Task: estimate the DFT (PBEsol) result for RbNaLi<sub>2</sub>O<sub>2</sub> (rubidium sodium lithium oxide) [Pmn2<sub>1</sub>, no. 31] (remark: doubtful: the cell and its end members may not have kept one structure).
Answer: mixing enthalpy with respect to Pnma RbLiO and Pnma NaLiO 46.73 meV/atom